| formula | symmetry | system | functional | remark | defect formation energy [eV] |
|---|---|---|---|---|---|
| ScTeS | Cmcm | O_i^×, 36-atom cell, chemical potentials of the pure elements | optPBE-vdW | doubtful: it includes the strain energy of another functional's geometry | -2.31 |
| KAlS2 | C2 | neutral S vacancy (4-fold site), 32-atom cell, from the pure elements | HSE06 | doubtful: it includes the strain energy of another functional's geometry | 3.68 |
| silver nickel telluride (AgNi5Te8) | I-4m2 | V_Ni^× (6-fold site), 28-atom cell, chemical potentials of the pure elements | LDA | - | 1.07 |
| lanthanum platinum palladium phosphide (La2PtPdP2) | P-6m2 | H_i^×, 24-atom cell, chemical potentials of the pure elements | SCAN | doubtful: it includes the strain energy of another functional's geometry | 0.08 |
| Ca-Y-Pt-Sn compound CaYPt4Sn2 | P-6m2 | V_Pt^× (next to 1 Ca, 4 Pt, 3 Sn and 3 Y), 32-atom cell, chemical potentials of the pure elements | mBEEF | doubtful: it includes the strain energy of another functional's geometry | 1.50 |
| AlGa2N2As | Pm | V_N^× (site 1 of 4), 24-atom cell, chemical potentials of the pure elements | r2SCAN+D4 | - | 2.47 |
| ZnCd3STe3 | R3m | Cd_Zn^×, 32-atom cell, chemical potentials of the pure elements | HSE06 | - | 0.05 |
| lanthanum platinum aluminum silicide (LaPt2AlSi) | P4/nmm | V_Pt^× (4-fold site), 40-atom cell, chemical potentials of the pure elements | r2SCAN | - | 1.83 |
| Hg2K2SO3Cl4 | P21/m | S_Hg^× (next to 2 Cl), 24-atom cell, chemical potentials of the pure elements | HSE06 | - | 3.35 |
| Al2CuNiIr2Zr2 | P-4m2 | Ni_Al^×, 32-atom cell, chemical potentials of the pure elements | HSE06 | doubtful: it includes the strain energy of another functional's geometry | 2.06 |
| Mg-Sc-Au-Zn compound Mg2Sc2Au3Zn | P-4m2 | V_Au^× (site 3 of 3), 32-atom cell, chemical potentials of the pure elements | MACE-MPA-0 (machine-learned potential) | - | 1.98 |
| Mg-Sn compound Mg5Sn2 | C2/c | V_Sn^×, 28-site supercell, μ_Mg at the Mg-rich limit | LDA | doubtful: it includes the strain energy of another functional's geometry | 0.87 |
| zirconium tantalum tungsten carbide (Zr2Ta3WC6) | P-3m1 | V_Zr^×, 36-atom cell, chemical potentials of the pure elements | r2SCAN | - | 5.76 |
| Nb3CN2 | Cmc21 | N_C^×, 24-atom cell, chemical potentials of the pure elements | HSE06 | doubtful: it includes the strain energy of another functional's geometry | -1.28 |
| indium gallium phosphide (InGa5P6) | R3 | In_Ga^× (site 1 of 3), 24-atom cell, chemical potentials of the pure elements | PET-OMAD-S (machine-learned potential) | - | 0.46 |
| titanium indium oxide (Ti3InO) | Cmcm | V_Ti^× (14-fold site), 30-atom cell, chemical potentials of the pure elements | mBEEF | doubtful: it includes the strain energy of another functional's geometry | 1.63 |